1. cubic strontium titanate, +1.6% uniaxial strain along [111]: DFT (PBEsol) (remark: doubtful) lowest q = 0 optical phonon frequency ν_opt (minus sign if imaginary) -110.3 cm⁻¹
2. β-RuNb: r2SCAN+rVV10 (remark: doubtful: the cell is unstable against strain in DFT) C11 136.8 GPa, C12 313.8 GPa, C44 72.86 GPa
3. PbGe7 (P3m1): DFT (PBEsol) mass density 5.981 g/cm³, mean NN distance 2.495 Å, length of lattice vector a 4.099 Å, c 13.65 Å, ⟨d⟩ from the Pb site to its 4 NNs 2.660 Å
4. Ag3IBr2 (P-3m1): GFN1-xTB (tight binding) C33 61.35 GPa, C44 16.48 GPa
5. K2Au2GeSe4 (Fddd): DFT (PBE) (remark: doubtful) hole effective mass (harmonic mean over directions) 0.903 mₑ
6. OsMnO4 (Cmmm): PET-OMat-S (machine-learned potential) (remark: doubtful: it relaxed to a cell whose proportions differ from the given one's by over 8%) G_VRH 60.56 GPa, Hill-averaged Young's modulus 155.9 GPa
7. BaPbTi2O6 (Pmm2), on the lattice of BaPbZr2O6: HSE06 hybrid DFT calculated band-gap energy 3.09 eV
8. Ca2ZrTiO6 (P4/mmm): HSEsol calculated smallest direct gap 3.461 eV
9. GeSiCSn (P3m1), +2.4% biaxial strain in the (0001) plane: HSE06 hybrid DFT (remark: doubtful: it includes the strain energy of another functional's geometry) strain energy Es 27.15 meV per atom
10. PtNiGeSi (P4mm): DFT (PBEsol) atomic volume 13.7 A^3/atom
11. Cd2SeTe (P3m1), +0.8% biaxial strain in the (0001) plane: DFT (PBEsol) strain energy Es 0.822 meV per atom, average in-plane normal stress (+ tensile, − compressive) 0.611 GPa
12. MgCd3Zn2S6 (P3m1): PET-OMat-S+D3(BJ) (machine-learned potential) C44 16.94 GPa, ν (Hill average) 0.354, isotropic aggregate VP 4.633 km s⁻¹, S-wave velocity of the polycrystalline material 2.201 km s⁻¹, Debye temperature from elastic constants 260.3 K
13. Hf2ZrSnO8 (Cmmm), at 1.5 GPa: DFT (PBE) calculated smallest direct gap 2.741 eV
14. FePt3B4 (Pm): optB88-vdW (remark: doubtful: it includes the strain energy of another functional's geometry) enthalpy of formation 0.05 eV/atom
15. GaAlP2 (Pmc21): GFN1-xTB (tight binding) atomic volume 21.9 A^3/atom
16. KMgScN2 (P-4m2), +2.4% uniaxial strain along [001]: PBE+rVV10L calculated smallest direct gap 2.207 eV